Computed values

Within HSE06, Y2GeCl8 (C2/m) is found to have a calculated direct gap E<sub>g</sub>^dir of 4.07 eV and a calculated E<sub>gap</sub> with SO coupling of 3.79 eV.

PdGeF<sub>6</sub> (P-31c, No. 163) was studied in HSE06, where its calculated direct gap E<sub>g</sub>^dir equals 4.33 eV.

Within HSE06, Ba3PbUS6 (R-3c) is found to have a calculated direct gap E<sub>g</sub>^dir of 2.57 eV.

Zn<sub>4</sub>IrGd (F-43m, No. 216) was studied in HSE06, where its calculated direct gap E<sub>g</sub>^dir equals 1.26 eV and its calculated E<sub>gap</sub> with SO coupling equals 1.00 eV.

Sn<sub>2</sub>(SO<sub>4</sub>)F<sub>2</sub>·H<sub>2</sub>O (P2<sub>1</sub>/c, No. 14) was studied in HSE06, where its calculated direct gap E<sub>g</sub>^dir equals 4.97 eV, its calculated E<sub>gap</sub> with SO coupling equals 4.78 eV and its calculated min. direct gap (incl. SOC) equals 4.93 eV.

Cs<sub>3</sub>B<sub>12</sub>H<sub>12</sub>At (R-3m, No. 166) was studied in HSE06, where its calculated direct gap E<sub>g</sub>^dir equals 5.15 eV, its calculated E<sub>gap</sub> with SO coupling equals 4.38 eV and its calculated min. direct gap (incl. SOC) equals 4.38 eV.

Within r²SCAN, Zn<sub>2</sub>Li<sub>3</sub>SbO<sub>6</sub> (C2/m, No. 12) is found to have a calculated direct gap E<sub>g</sub>^dir of 3.53 eV and a calculated E<sub>gap</sub> with SO coupling of 3.38 eV.

GaTl<sub>5</sub>S<sub>4</sub> (Pmmn, No. 59) was studied in r2SCAN+rVV10, where its calculated direct gap E<sub>g</sub>^dir equals 1.28 eV and its calculated E<sub>gap</sub> with SO coupling equals 1.03 eV.

Within HSE06, Ce<sub>2</sub>K<sub>2</sub>S<sub>5</sub> (Cmce, No. 64) is found to have a calculated direct gap E<sub>g</sub>^dir of 1.46 eV, a calculated E<sub>gap</sub> with SO coupling of 1.30 eV and a calculated min. direct gap (incl. SOC) of 1.30 eV.

GdErH2Br4 (P-6m2) was studied in HSE06 (remark: 4f levels left out), where its calculated direct gap E<sub>g</sub>^dir equals 4.58 eV.

CaBi<sub>6</sub>O<sub>20</sub>As<sub>4</sub> (P-1, No. 2) was studied in r²SCAN, where its calculated direct gap E<sub>g</sub>^dir equals 4.01 eV and its calculated E<sub>gap</sub> with SO coupling equals 3.47 eV.

Within HSE06, BiMg2GaO6 (R3) is found to have a calculated direct gap E<sub>g</sub>^dir of 2.81 eV, a calculated E<sub>gap</sub> with SO coupling of 2.73 eV and a calculated min. direct gap (incl. SOC) of 2.83 eV.

Within HSE06, AgHf<sub>2</sub>P<sub>3</sub>O<sub>12</sub> (R-3c, No. 167) is found to have a calculated direct gap E<sub>g</sub>^dir of 5.77 eV, a calculated E<sub>gap</sub> with SO coupling of 5.70 eV and a calculated min. direct gap (incl. SOC) of 5.70 eV.

Within HSE06, SnRhCuSe<sub>4</sub> (Imma, No. 74) is found to have a calculated direct gap E<sub>g</sub>^dir of 0.90 eV, a calculated E<sub>gap</sub> with SO coupling of 0.75 eV and a calculated min. direct gap (incl. SOC) of 0.78 eV.

Within HSE06, FeCuAsO<sub>6</sub> (C2/c, No. 15) is found to have a calculated direct gap E<sub>g</sub>^dir of 2.16 eV.

Within HSE06, Pa<sub>2</sub>OBr<sub>8</sub> (Immm, No. 71) is found to have a calculated direct gap E<sub>g</sub>^dir of 3.24 eV, a calculated E<sub>gap</sub> with SO coupling of 2.99 eV and a calculated min. direct gap (incl. SOC) of 2.99 eV.

PaCaLiF<sub>8</sub> (I-4, No. 82) was studied in HSE06, where its calculated direct gap E<sub>g</sub>^dir equals 6.50 eV, its calculated E<sub>gap</sub> with SO coupling equals 6.13 eV and its calculated min. direct gap (incl. SOC) equals 6.14 eV.

Within HSE06, C<sub>26</sub>H<sub>38</sub>N<sub>4</sub>NiO<sub>4</sub> (P-1, No. 2) is found to have a calculated direct gap E<sub>g</sub>^dir of 3.13 eV.

Within HSE06, Ag<sub>2</sub>BaGeSe<sub>2</sub>S<sub>2</sub> (C2, No. 5) is found to have a calculated direct gap E<sub>g</sub>^dir of 1.69 eV and a calculated E<sub>gap</sub> with SO coupling of 1.24 eV.

MnSbSe2Cl (C2/m) was studied in HSE06, where its calculated direct gap E<sub>g</sub>^dir equals 2.18 eV and its calculated E<sub>gap</sub> with SO coupling equals 1.96 eV.

BaFeSe<sub>2</sub>O<sub>8</sub> (P-1, No. 2) was studied in HSE06, where its calculated direct gap E<sub>g</sub>^dir equals 2.89 eV.

NaKO (P4/nmm, No. 129) was studied in HSE06, where its calculated direct gap E<sub>g</sub>^dir equals 3.94 eV and its calculated E<sub>gap</sub> with SO coupling equals 3.83 eV.

Within HSE06, Ca<sub>2</sub>CrO<sub>7</sub>P (Cm, No. 8) is found to have a calculated direct gap E<sub>g</sub>^dir of 2.44 eV.

Within r²SCAN, Na4CuAgP2 (C2/m) is found to have a calculated direct gap E<sub>g</sub>^dir of 1.04 eV.